DFT results

- Rb2K2PuO6 (space group C2/m): hybrid DFT (HSE06) theoretical least direct gap 2.66 eV, theoretical band gap with spin-orbit coupling 2.19 eV, theoretical least direct gap with spin-orbit coupling 2.19 eV
- AsCr2Na2Se6 (space group C2/m): hybrid DFT (HSE06) theoretical least direct gap 0.94 eV
- Rb3Pr2YSe6 (space group C2/m): hybrid DFT (HSE06) (remark: 4f levels left out) theoretical least direct gap 3.08 eV
- C34H24Cl2O6 (space group P-1): hybrid DFT (HSE06) theoretical least direct gap 3.38 eV, theoretical band gap with spin-orbit coupling 3.33 eV
- Eu2O5Ti (space group Pnma): DFT (r2SCAN) theoretical least direct gap 0.35 eV
- CrF6Ru (space group R-3): r2SCAN+U theoretical least direct gap 0.86 eV
- As4Ca3In2 (space group Pnnm): hybrid DFT (HSE06) theoretical least direct gap 0.88 eV, theoretical band gap with spin-orbit coupling 0.83 eV
- BrCaCl3Rb2 (space group Immm): hybrid DFT (HSE06) theoretical least direct gap 6.13 eV, theoretical band gap with spin-orbit coupling 5.96 eV
- C11H9NO2Se (space group P-1): hybrid DFT (HSE06) theoretical least direct gap 4.91 eV, theoretical band gap with spin-orbit coupling 4.85 eV
- Cl2Eu2O3Si (space group I4/m): hybrid DFT (HSE06) theoretical least direct gap 3.04 eV
- P2Rb2Ti (space group Ibam): hybrid DFT (HSE06) theoretical least direct gap 1.06 eV, theoretical band gap with spin-orbit coupling 1.06 eV
- NO2SrU (space group I4/mcm): hybrid DFT (HSE06) theoretical least direct gap 3.30 eV
- GaMg2MnN4 (space group Pmn2_1): hybrid DFT (HSE06) theoretical least direct gap 1.83 eV
- Na2NdSe4Y (space group P2/m): hybrid DFT (HSE06) (remark: 4f levels left out) theoretical least direct gap 2.56 eV
- AgBaO8S2 (space group P-1): hybrid DFT (HSE06) theoretical least direct gap 2.16 eV
- NaPbInF6 (space group P42nm): DFT (r2SCAN) theoretical least direct gap 5.10 eV, theoretical band gap with spin-orbit coupling 4.70 eV